* β-Si3N4, N-site vacancy (V(N)), charge +2, spin 1/2, on the N site with 3 Si at a mean 1.73 Å, about Cs symmetry, nucleus: N with 3 Si at 1.68 to 1.76 Å, 4.71 Å from the atom with the most spin: r2SCAN on HSE06 geometries (remark: this charge is never the stable one; in a test radical the isotropic part was over 25% off the all-electron value) isotropic part of the nitrogen-14 hyperfine tensor 13.2 MHz, ¹⁴N dipolar HFCC A_dip (A∥ = A_iso + 2A_dip) 2.18 MHz
* alpha-GaN, vacancy-O pair (V(Ga)–O(N)), charge 0, spin 1, about Cs symmetry, nucleus: N with 3 Ga at 1.92 to 1.93 Å, with the most spin, mean of 2 alike: r2SCAN on HSE06 geometries (remark: the ground state is unsure; in a test radical the isotropic part was over 25% off the all-electron value) isotropic part of the nitrogen-14 hyperfine tensor 29.1 MHz, ¹⁴N dipolar HFCC A_dip (A∥ = A_iso + 2A_dip) 18.0 MHz